DFT results

An O atom (bonded to 3 Ga; 2.70 Å from the defect) at interstitial H (charge -1; as H on metal; nearest metals Zn at 1.7 Å, Ga at 1.7 Å, Zn at 2.5 Å, Ga at 2.9 Å and Ga at 3.1 Å) in a-GaZnO (Ga:Zn = 5:1) was studied in LAK on r2SCAN geometries (remark: such values missed their lab check; a learned potential made the glass; usually not the lowest form at this charge), where its C_Q(¹⁷O) equals 3.87 MHz.
An O atom (bonded to 2 Ga and 1 Zn; 3.97 Å from the defect) at interstitial H (charge +1; as a hydroxyl; nearest metals Ga at 2.3 Å, Zn at 2.4 Å, Zn at 2.4 Å, Ga at 2.7 Å and Ga at 3.0 Å) in amorphous 1:4:1 indium-gallium-zinc oxide was studied in DFT-r2SCAN (remark: such values missed their lab check; a learned potential made the glass; the sign means little, as η is near 1), where its C_Q(¹⁷O) equals 3.54 MHz and its EFG asymmetry parameter η equals 0.91.
An O atom (bonded to 1 In, 1 Ga and 1 Zn at 1.82 to 2.10 Å) in amorphous 4:1:1 indium-gallium-zinc oxide (defect-free quenched configuration #5) was studied in HSE06 on r2SCAN geometries (remark: such values missed their lab check; a learned potential made the glass), where its C_Q(¹⁷O) equals 4.86 MHz.
An O atom (bonded to 3 Ga; 2.64 Å from the defect) at an O vacancy holding one H (charge -1; as H on metal; the missing O was bonded to 3 Ga; nearest metals Ga at 1.4 Å, Ga at 1.9 Å, Ga at 2.0 Å, Ga at 3.2 Å and Ga at 3.5 Å) in a-InGaO (In:Ga = 1:5) was studied in LAK on r2SCAN geometries (remark: such values missed their lab check; a learned potential made the glass; metals trap two of the electrons, and in HSE06 such forms are almost never as stable as charge +1), where its C_Q(¹⁷O) equals 4.83 MHz.
An O atom (bonded to 2 In and 1 Ga; 3.01 Å from the defect) at an O vacancy holding two H (charge +2; as one H on metal and a hydroxyl; the missing O was bonded to 2 In and 2 Ga; nearest metals Ga at 2.0 Å, In at 2.3 Å, Ga at 2.3 Å, In at 3.0 Å and In at 3.3 Å) in a-InGaO (In:Ga = 1:1) was studied in LAK on r2SCAN geometries (remark: such values missed their lab check; a learned potential made the glass), where its C_Q(¹⁷O) equals 4.59 MHz.
Within HSE06 on r2SCAN geometries, an O atom (bonded to 4 Zn at 1.93 to 2.07 Å) in a-GaZnO (Ga:Zn = 1:2) (defect-free quenched configuration #4) (remark: such values missed their lab check; a learned potential made the glass) is found to have a C_Q(¹⁷O) of -1.62 MHz.
Within LAK on r2SCAN geometries, an O atom (bonded to 2 In and 2 Zn; 2.65 Å from the defect) at two interstitial H from a split H2 (charge 0; as one H on metal and a hydroxyl; the metals nearest to either H are In at 1.8 Å, Zn at 2.3 Å, Zn at 2.4 Å, In at 2.8 Å and In at 2.8 Å) in a-InZnO (In:Zn = 5:1) (remark: such values missed their lab check; a learned potential made the glass) is found to have a C_Q(¹⁷O) of -1.64 MHz.
An O atom (bonded to 3 Ga; 3.85 Å from the defect) at an O vacancy (charge +2; the missing O was bonded to 2 Ga and 1 Zn; nearest metals Zn at 1.7 Å, Ga at 2.2 Å, Ga at 2.6 Å, Ga at 3.1 Å and Zn at 3.1 Å) in amorphous Ga-Zn oxide (Ga:Zn = 2:1) was studied in LAK on r2SCAN geometries (remark: such values missed their lab check; a learned potential made the glass; includes a lasting rearrangement of the glass), where its C_Q(¹⁷O) equals 5.43 MHz.
Within HSE06 on r2SCAN geometries, an O atom (bonded to 1 In and 3 Zn; 3.10 Å from the defect) at an O vacancy (charge 0; the missing O was bonded to 1 In and 2 Zn; nearest metals In at 1.3 Å, Zn at 1.7 Å, Zn at 2.7 Å, Zn at 2.8 Å and Zn at 3.2 Å) in amorphous 5:1:6 indium-gallium-zinc oxide (remark: such values missed their lab check; a learned potential made the glass; includes a lasting rearrangement of the glass) is found to have a C_Q(¹⁷O) of -1.84 MHz.
An O atom (bonded to 2 In and 1 Zn; to 3 In and 1 Zn without the defect; 1.62 Å from the defect) at interstitial H (charge +1; as a hydroxyl; nearest metals In at 2.5 Å, In at 2.6 Å, Zn at 2.6 Å, In at 2.7 Å and Zn at 2.7 Å) in amorphous In-Ga-Zn oxide (In:Ga:Zn = 5:1:3) was studied in LAK on r2SCAN geometries (remark: such values missed their lab check; a learned potential made the glass), where its C_Q(¹⁷O) equals -2.03 MHz.
An O atom (bonded to 1 In, 1 Ga and 2 Zn; 2.71 Å from the defect) at an O vacancy holding two H (charge +2; as one H on metal and a hydroxyl; the missing O was bonded to 3 In and 1 Zn; nearest metals In at 2.0 Å, Zn at 2.3 Å, In at 2.4 Å, In at 2.8 Å and Zn at 2.8 Å) in amorphous 2:1:3 indium-gallium-zinc oxide was studied in DFT-r2SCAN (remark: such values missed their lab check; a learned potential made the glass), where its C_Q(¹⁷O) equals 2.31 MHz and its EFG asymmetry parameter η equals 0.64.
Within DFT-r2SCAN, an O atom (bonded to 2 Ga and 1 Zn; 2.04 Å from the defect) at interstitial H (charge +1; as a hydroxyl; nearest metals Ga at 2.3 Å, Ga at 2.4 Å, Zn at 2.5 Å, Zn at 2.9 Å and Ga at 3.1 Å) in amorphous 1:3:2 indium-gallium-zinc oxide (remark: such values missed their lab check; a learned potential made the glass; includes a lasting rearrangement of the glass) is found to have a C_Q(¹⁷O) of 4.70 MHz and an EFG asymmetry parameter η of 0.42.